Co5Al3 (Im-3m) | MACE-MPA-0 (machine-learned potential) | formation energy: -0.39 eV atom⁻¹
Mg2CdSe2Te (Cmc21) | DFT (r2SCAN) | formation energy: -1.12 eV atom⁻¹
MoZnSb (I4mm) | TM | formation energy: 0.03 eV atom⁻¹
Ca2CdTeO6 (Fm-3m) | DFT (PBEsol) | formation energy: -1.85 eV atom⁻¹
Mg3Y2Zr (P4/mmm) | DFT (LDA) | formation energy: -0.02 eV atom⁻¹
TiPt2Cu (I4/mmm) | vdW-DF3-opt2 | formation energy: -0.77 eV atom⁻¹
Sn2Te2SeS (Pm) | PET-OMat-S (machine-learned potential) | formation energy: -0.18 eV atom⁻¹
TiCuB (P-3m1) | DFT (PBEsol) | formation energy: -0.47 eV atom⁻¹